| Crystal | System | Functional | Remark | Ideal tensile strength (the highest normal stress) [GPa] |
|---|---|---|---|---|
| a perfect crystal of fcc Cu | pulled normal to (771) at 0 K with the lateral lattice held and no shear, in its smallest cell, which allows no slip | RPBE | not checked against measurements | 16.6 |